Computed values

When vacancy-assisted K migration in moly disilicide (#139) (Si-site substitutional–vacancy pair, vacancy also on the Si site) is calculated with r²SCAN, the Bader atomic charge of potassium in the transition-state configuration is 0.44 e, the magnetic moment of K at the transition state is 0.02 Bohr magnetons, the defect relaxation volume in the saddle-point configuration is 11.4 Å3, the closest K-Mo contact in the saddle-point configuration is 2.45 Å and the closest K-Si contact in the saddle-point configuration is 2.69 Å.

We ran rev-vdW-DF2//r2SCAN+rVV10 on the etch step *OH + *OH → *O + H2O(g) (H2O forming from OH and a neighbouring OH; once the site has reacted with 2 HCl) on bare (0001) surface of hexagonal La₂O₃ (supercell cross-section 1.20 nm²) (remark: not checked against measurements; other bonds change too; the initial surface may have a lower form) and found that its reaction energy ΔE with the products at infinite separation is 1.26 eV and its E(adsorbed products) − E(reactants), before desorption is 0.60 eV.

We ran optB88-vdW//rev-vdW-DF2 on CH₃-precovered (7.8 nm⁻²), Si-terminated NbSi₂(10-12) with adsorbed SiH₂I₂ (cell cross-section 1.53 nm^2) (remark: the same calculation in rev-vdW-DF2 missed its lab check on clean surfaces; the surface itself rearranges; an adsorbed state may be short-lived; it may split as it lands; may include a further rebuilding of the surface) and found that its adsorption energy E_ads (negative = bound) is -0.57 eV.

When the reaction Si-H + H2S → Si-SH + H2 of one molecule with one Si-H bond in hydrogenated amorphous SiC with 42 atomic percent hydrogen (simulated as Si₄₀C₄₄H₆₀) (r(Si–H) = 1.49 Å, one bond selected for low ETS, attacked Si CN = 1 (H) + 3 (C), leaving H CN = 1 (Si)) is calculated with PBE0-D3(BJ) on r2SCAN+rVV10 geometries (remark: the same calculation in r2SCAN+rVV10 missed its lab check on reaction energies; the glass is a bond-switching model), the reaction energy E_rxn (w.r.t. the isolated molecule and bare glass, by-product outgassed, negative if downhill) is -0.46 eV.